{"compound": "Sr2Zn2Ga", "space_group": "C2/m", "method": "r²SCAN", "stiffness matrix element C46 [GPa]": 1.4}
{"compound": "Ca₂LuSbO₆", "space_group": "R3̄, No. 148", "method": "r²SCAN", "stiffness matrix element C15 [GPa]": -8.2}
{"compound": "Cs₄Mn₃Cl₁₀", "space_group": "I4/mmm, No. 139", "method": "r2SCAN+U+rVV10", "stiffness matrix element C11 [GPa]": 55.4, "stiffness matrix element C12 [GPa]": 18.0, "stiffness matrix element C13 [GPa]": 17.7, "stiffness matrix element C33 [GPa]": 53.6, "stiffness matrix element C44 [GPa]": 5.8, "stiffness matrix element C66 [GPa]": 19.2}
{"compound": "Ba2ZnP2", "space_group": "Cmc21", "method": "r2SCAN+rVV10", "stiffness matrix element C11 [GPa]": 99.2, "stiffness matrix element C12 [GPa]": 26.6, "stiffness matrix element C13 [GPa]": 20.8, "stiffness matrix element C22 [GPa]": 54.9, "stiffness matrix element C23 [GPa]": 32.9, "stiffness matrix element C33 [GPa]": 51.8}
{"compound": "melilite-type Ba₂CoGe₂O₇", "method": "r2SCAN+U", "stiffness matrix element C11 [GPa]": 126, "stiffness matrix element C12 [GPa]": 69.3, "stiffness matrix element C13 [GPa]": 57.5, "stiffness matrix element C33 [GPa]": 124, "stiffness matrix element C44 [GPa]": 33.9, "stiffness matrix element C66 [GPa]": 38.2}
{"compound": "CaSnVF₆", "space_group": "P3̄1c, No. 163", "method": "r2SCAN+U", "stiffness matrix element C11 [GPa]": 106, "stiffness matrix element C12 [GPa]": 65.0, "stiffness matrix element C13 [GPa]": 55.5, "stiffness matrix element C33 [GPa]": 53.2, "stiffness matrix element C44 [GPa]": 29.0, "stiffness matrix element C15 [GPa]": 4.5}
{"compound": "Rb₂C₂", "space_group": "Pnma, No. 62", "method": "r²SCAN", "stiffness matrix element C11 [GPa]": 27.3, "stiffness matrix element C12 [GPa]": 12.8, "stiffness matrix element C13 [GPa]": 17.5, "stiffness matrix element C22 [GPa]": 31.1, "stiffness matrix element C23 [GPa]": 14.5, "stiffness matrix element C33 [GPa]": 29.8}
{"compound": "CrPd₆Ga", "space_group": "P4/mmm, No. 123", "method": "r²SCAN", "stiffness matrix element C11 [GPa]": 209, "stiffness matrix element C12 [GPa]": 152, "stiffness matrix element C13 [GPa]": 154, "stiffness matrix element C33 [GPa]": 208, "stiffness matrix element C44 [GPa]": 81.4, "stiffness matrix element C66 [GPa]": 79.4}
{"compound": "HfReSi", "space_group": "P-62m", "method": "r²SCAN", "stiffness matrix element C11 [GPa]": 430, "stiffness matrix element C12 [GPa]": 142, "stiffness matrix element C13 [GPa]": 150, "stiffness matrix element C33 [GPa]": 352, "stiffness matrix element C44 [GPa]": 174}
{"compound": "BiInS3", "space_group": "P21/m", "method": "r2SCAN+rVV10", "stiffness matrix element C44 [GPa]": 26.6, "stiffness matrix element C55 [GPa]": 14.4, "stiffness matrix element C66 [GPa]": 23.9, "stiffness matrix element C15 [GPa]": -10.8, "stiffness matrix element C25 [GPa]": -2.4, "stiffness matrix element C35 [GPa]": -12.5}
{"compound": "C2H16N2Na4O16P4Zn", "space_group": "P-1", "method": "r2SCAN+rVV10", "stiffness matrix element C11 [GPa]": 103, "stiffness matrix element C12 [GPa]": 18.7, "stiffness matrix element C13 [GPa]": 36.3, "stiffness matrix element C22 [GPa]": 98.0, "stiffness matrix element C23 [GPa]": 18.1, "stiffness matrix element C33 [GPa]": 92.1}
{"compound": "C₅H₁₀N₃O₄P", "space_group": "P1̄, No. 2", "method": "r2SCAN+rVV10", "stiffness matrix element C11 [GPa]": 48.2, "stiffness matrix element C12 [GPa]": 10.1, "stiffness matrix element C13 [GPa]": 19.6, "stiffness matrix element C22 [GPa]": 18.9, "stiffness matrix element C23 [GPa]": 16.4, "stiffness matrix element C33 [GPa]": 29.5}
{"compound": "LaTa₂O₅N", "space_group": "P2₁, No. 4", "method": "r²SCAN", "stiffness matrix element C44 [GPa]": 72.9, "stiffness matrix element C55 [GPa]": 100, "stiffness matrix element C66 [GPa]": 97.3, "stiffness matrix element C15 [GPa]": -1.3, "stiffness matrix element C25 [GPa]": -0.5, "stiffness matrix element C35 [GPa]": -0.1}
{"compound": "SrMg₇Al₅", "space_group": "Imm2, No. 44", "method": "r²SCAN", "stiffness matrix element C11 [GPa]": 95.8, "stiffness matrix element C12 [GPa]": 31.8, "stiffness matrix element C13 [GPa]": 27.5, "stiffness matrix element C22 [GPa]": 99.1, "stiffness matrix element C23 [GPa]": 19.1, "stiffness matrix element C33 [GPa]": 101}
{"compound": "Pt3In2Si", "space_group": "Cmcm", "method": "r²SCAN", "stiffness matrix element C11 [GPa]": 212, "stiffness matrix element C12 [GPa]": 128, "stiffness matrix element C13 [GPa]": 91.4, "stiffness matrix element C22 [GPa]": 193, "stiffness matrix element C23 [GPa]": 112, "stiffness matrix element C33 [GPa]": 338}
{"compound": "Mg₅Ga₄", "space_group": "C2/m, No. 12", "method": "r²SCAN", "stiffness matrix element C46 [GPa]": 2.0}
{"compound": "LaRh₂P₂", "space_group": "P4/nmm, No. 129", "method": "r²SCAN", "stiffness matrix element C11 [GPa]": 251, "stiffness matrix element C12 [GPa]": 108, "stiffness matrix element C13 [GPa]": 122, "stiffness matrix element C33 [GPa]": 249, "stiffness matrix element C44 [GPa]": 87.2, "stiffness matrix element C66 [GPa]": 60.5}
{"compound": "SrLaAgSe2S", "space_group": "Cmcm", "method": "r2SCAN+rVV10", "stiffness matrix element C44 [GPa]": 12.2, "stiffness matrix element C55 [GPa]": 28.6, "stiffness matrix element C66 [GPa]": 35.1}
{"compound": "Sr₂GaSnBi", "space_group": "Pmmn, No. 59", "method": "r2SCAN+rVV10", "stiffness matrix element C11 [GPa]": 71.7, "stiffness matrix element C12 [GPa]": 24.7, "stiffness matrix element C13 [GPa]": 20.8, "stiffness matrix element C22 [GPa]": 52.7, "stiffness matrix element C23 [GPa]": 23.0, "stiffness matrix element C33 [GPa]": 60.9}
{"compound": "Pd₂ScF₈", "space_group": "C2/m, No. 12", "method": "r²SCAN", "stiffness matrix element C11 [GPa]": 124, "stiffness matrix element C12 [GPa]": 33.1, "stiffness matrix element C13 [GPa]": 25.8, "stiffness matrix element C22 [GPa]": 158, "stiffness matrix element C23 [GPa]": 20.4, "stiffness matrix element C33 [GPa]": 76.1}
{"compound": "HfPd₃Pt₄", "space_group": "Immm, No. 71", "method": "r²SCAN", "stiffness matrix element C11 [GPa]": 300, "stiffness matrix element C12 [GPa]": 196, "stiffness matrix element C13 [GPa]": 180, "stiffness matrix element C22 [GPa]": 294, "stiffness matrix element C23 [GPa]": 192, "stiffness matrix element C33 [GPa]": 302}
{"compound": "CrCoSi", "space_group": "Pnma, No. 62", "method": "r²SCAN", "stiffness matrix element C11 [GPa]": 252, "stiffness matrix element C12 [GPa]": 103, "stiffness matrix element C13 [GPa]": 96.4, "stiffness matrix element C22 [GPa]": 321, "stiffness matrix element C23 [GPa]": 95.7, "stiffness matrix element C33 [GPa]": 373}
{"compound": "Y₆As₅S", "space_group": "C2/m, No. 12", "method": "r²SCAN", "stiffness matrix element C46 [GPa]": 18.0}
{"compound": "IrWSe₄", "space_group": "Cm, No. 8", "method": "r2SCAN+rVV10", "stiffness matrix element C11 [GPa]": 41.0, "stiffness matrix element C12 [GPa]": 18.4, "stiffness matrix element C13 [GPa]": 19.7, "stiffness matrix element C22 [GPa]": 131, "stiffness matrix element C23 [GPa]": 54.2, "stiffness matrix element C33 [GPa]": 162}